First-principles data

## orthorhombic La3AlTe6 (Cmc21)
r2SCAN+rVV10 results
mean Bader basin volume (La): 23.9 Å³
mean Bader basin volume (Al): 8.8 Å³
mean Bader basin volume (Te): 46.2 Å³

## monoclinic Mg3Au4Ga2 (C2/m)
DFT (r2SCAN) results
mean Bader basin volume (Mg): 5.9 Å³
mean Bader basin volume (Au): 27.9 Å³
mean Bader basin volume (Ga): 16.6 Å³

## RuIr2 (P-3m1)
DFT (r2SCAN) results
mean Bader basin volume (Ru): 12.9 Å³
mean Bader basin volume (Ir): 14.5 Å³

## BaCa2Ag (P4/mmm)
DFT (r2SCAN) results
mean Bader basin volume (Ba): 45.5 Å³
mean Bader basin volume (Ca): 29.6 Å³
mean Bader basin volume (Ag): 46.6 Å³

## trigonal SrMg2Sb2 (P-3m1)
r2SCAN+rVV10 results
mean Bader basin volume (Sr): 20.9 Å³
mean Bader basin volume (Mg): 7.7 Å³
mean Bader basin volume (Sb): 56.9 Å³

## monoclinic Ca3RhC4 (C2/m)
DFT (r2SCAN) results
mean Bader basin volume (Ca): 13.4 Å³
mean Bader basin volume (Rh): 23.6 Å³
mean Bader basin volume (C): 16.1 Å³

## monoclinic Nb9WO25 (C2)
r2SCAN+U results
mean Bader basin volume (Nb): 9.5 Å³
mean Bader basin volume (W): 10.7 Å³
mean Bader basin volume (O): 15.1 Å³

## rhombohedral Ni2IrPd (R-3m)
DFT (r2SCAN) results
mean Bader basin volume (Ni): 10.7 Å³
mean Bader basin volume (Ir): 15.2 Å³
mean Bader basin volume (Pd): 14.8 Å³

## CeCuAl (P-62m)
DFT (r2SCAN) results
mean Bader basin volume (Ce): 21.8 Å³
mean Bader basin volume (Cu): 21.2 Å³
mean Bader basin volume (Al): 17.5 Å³

## trigonal ordered Ba1.5Ca0.5TcN3 (P-3m1)
DFT (r2SCAN) results
mean Bader basin volume (Ba): 26.8 Å³
mean Bader basin volume (Ca): 12.0 Å³
mean Bader basin volume (Tc): 21.7 Å³
mean Bader basin volume (N): 18.2 Å³

## tetragonal LaPtCuSn2 (P4/nmm)
DFT (r2SCAN) results
mean Bader basin volume (La): 23.2 Å³
mean Bader basin volume (Pt): 26.4 Å³
mean Bader basin volume (Cu): 17.2 Å³
mean Bader basin volume (Sn): 22.0 Å³

## ZrNb3In2C2 (P3m1)
DFT (r2SCAN) results
mean Bader basin volume (Zr): 14.2 Å³
mean Bader basin volume (Nb): 14.6 Å³
mean Bader basin volume (In): 24.3 Å³
mean Bader basin volume (C): 12.1 Å³